Compound	Space group	Case	Method	Remark	Result
ordered W$_{0.4}$Mo$_{0.6}$N	P-6m2, No. 187	P at the N position (site 1 of 3), x_P = 20%	SCAN+rVV10	-	electronic density of states near the Fermi level (within about 0.4 eV) 0.557 states/eV per atom
Ni$_{5}$Cr(10-10) surface	P-62m, No. 189	7.4 Å thick film	PBEsol	-	mean nearest-neighbour distance 2.396 Å; film thickness (nucleus to nucleus) 6.055 Å; min. internuclear distance 2.382 Å
ordered Hf$_{0.5}$Zr$_{0.5}$Se$_{0.25}$S$_{0.75}$Te	Cm, No. 8	-	r2SCAN+D3(BJ)	-	formation energy from the elements -1.4 eV/atom
Au$_{6}$Zr$_{2}$Sc(010) surface	C2/m, No. 12	7.7 Å thick film	r2SCAN+SOC	-	electronic density of states near the Fermi level (within about 0.2 eV) 0.511 states/eV per atom
AgPd$_{3}$Ti$_{2}$(110) surface	P4/mmm, No. 123	8.0 Å thick film	EAM (force field)	-	specific surface energy 1.4 J/m^2
ordered Hf$_{0.6}$Ti$_{0.4}$Se$_{1.6}$Te$_{0.4}$	-	Cl at the Se position (site 1 of 8) in a sheet, site fraction 1/16	PBEsol	-	E$_{vac}$ − E$_{F}$ 5.0 eV
PtTe	R-3m, No. 166	vanadium at the Pt position, site fraction 1/14	rVV10	-	electronic density of states near the Fermi level (within about 0.4 eV) 0.542 states/eV per atom
AuK$_{3}$Se$_{2}$	R-3c, No. 167	neutral native Se interstitial, pure-element reservoirs, 24-atom supercell	SevenNet-0 (machine-learned potential)	-	defect formation enthalpy ΔH$_{f}$ 0.4 eV
Zn$_{4}$NiY	P-6m2, No. 187	Ga at the Zn position (8-fold site), x_Ga = 4.17%	r2SCAN+rVV10	-	electronic density of states near the Fermi level (within about 0.4 eV) 0.490 states/eV per atom
Co$_{5}$Fe(010) surface	Cmmm, No. 65	21.0 Å thick film	r2SCAN	-	E$_{vac}$ − E$_{F}$ 4.4 eV
MgB$_{2}$S$_{4}$	I4/m, No. 87	neutral missing B atom, pure-element reservoirs, 56-atom supercell	r2SCAN	doubtful	defect formation enthalpy ΔH$_{f}$ 4.5 eV
Bi$_{2}$CdK$_{4}$	R-3m, No. 166	neutral missing Cd atom, simulation box of 28 atoms	PBEsol	doubtful	net μ$_{spin}$ per cell 0.229 μ_B; maximum site-projected spin moment 0.049 μ_B
zincblende germanium carbide	F-43m, No. 216	-	LAK	-	average volume per atom 12 Å^3/atom
Al$_{2}$Nb$_{3}$C(001) surface	P4$_{1}$32, No. 213	8.8 Å thick film	MACE-MPA-0 (machine-learned potential)	-	specific surface energy 2.3 J/m^2
AlInCd$_{3}$O$_{6}$	R3m, No. 160	neutral interstitial H, pure-element reservoirs, 33-atom supercell	r2SCAN+D3(BJ)	doubtful: it includes the strain energy of another functional's geometry	defect formation enthalpy ΔH$_{f}$ -0.1 eV
Zn$_{2}$HgSe$_{3}$(010) surface	Cc, No. 9	12.3 Å thick film	PBEsol	-	ionisation energy 5.5 eV